compound	method	remark	lowest-barrier direction's hop activation energy [eV]
single Rh adatom on diamond(111), with one H on each top C atom	HSE06//r²SCAN+rVV10	the same calculation in r2SCAN+rVV10 missed its lab check on barriers; it has partly or wholly broken a bond of the surface	1.095